C2H4 adsorbed on Si(100)-(2×1) with one NH2 and one H per dimer, all NH2 on the same side of the row, coverage 0.85 per nm², reacted: 2 of its C on 1 Si, inserted into a surface bond, and in the surface 1 Si-Si bond opened by r2SCAN+rVV10 (remark: not checked against measurements; other products may be lower) => reactive adsorption energy E_ads vs. gas-phase adsorbate (more negative = stronger binding) -1.33 eV
Zr(OiPr)4 adsorbed on α-cristobalite SiO2(101) with 4.9 single silanols per nm², coverage 0.61 per nm², reacted: ZrC12H29O4 (with H from the surface, on O) by r2SCAN+rVV10 (remark: this method missed its lab check; counts from the monomer, though the vapour can be largely dimers; other products may be lower) => reactive adsorption energy E_ads vs. gas-phase adsorbate (more negative = stronger binding) -2.12 eV